Calculated properties

| crystal | case | method | remark | result |
|---|---|---|---|---|
| monoclinic hafnium(IV) oxide | substitutional P on the O site (P$_\text{O}$), charge state -1, at the O site coordinated by 3 Hf at 2.04–2.14 Å | DFT (r2SCAN) | - | Q_O (Bader, single atom at r = 3.0 Å from the defect centre) -1.30 e; Q_Hf (Bader, single atom at r = 3.1 Å from the defect centre) 2.64 e; Q_O (Bader, single atom at r = 3.1 Å from the defect centre) -1.35 e; mean Bader charge per atom for 2 O atoms lying 3.2 Å from the defect center -1.30 e; Q_O (Bader, single atom at r = 4.7 Å from the defect centre) -1.30 e |
| gaseous Rh(dmae)2 | name: bis(2-dimethylaminoethoxo)rhodium | PBE0-D3(BJ)//ωB97X-D3(BJ) | not checked against measurements | IP_vert 6.39 eV; adiabatic ionisation energy 6.30 eV; AEA 0.26 eV; anion vertical detachment energy 0.53 eV |
| wurtzite Al0.75Sc0.25N with Mg on 2.08% of the cation sites and Si on 2.08% of the cation sites | stress-free, one quasi-random Al34Sc12SiMgN48 cell | r²SCAN+rVV10 | - | mean atomic charge of Al from Bader analysis 2.50 e; mean atomic charge of Sc from Bader analysis 1.88 e; mean atomic charge of Mg from Bader analysis 1.69 e; mean atomic charge of Si from Bader analysis 3.13 e; mean atomic charge of N from Bader analysis -2.34 e |
| a-In-Ga-O (cation ratio In:Ga = 1:5) | In atom (neighbours O at 2.06, 2.09, 2.16, 2.17, 2.27 and 2.29 Å; nearest metal Ga at 2.92 Å; 6.08 Å from the defect) at an O vacancy holding one H (charge 0; as H on metal; the missing O was bonded to 3 Ga; nearest metals Ga at 1.8 Å, Ga at 2.1 Å, Ga at 2.3 Å, Ga at 3.2 Å and Ga at 3.3 Å) | HSE06 on r²SCAN geometries | not checked against measurements; a learned potential made the glass; it may ionize in a larger cell; this method's Ga and In couplings were 30 to 70% too small in two measured radicals; the isotropic part lacks core polarization; this form is never the stable one in HSE06 | ¹¹⁵In isotropic hyperfine coupling constant 52.8 MHz; principal value of A(¹¹⁵In) with the smallest magnitude 51.9 MHz; intermediate-magnitude principal value of the ¹¹⁵In hyperfine tensor 52.2 MHz; principal ¹¹⁵In hyperfine coupling constant of greatest magnitude 54.4 MHz |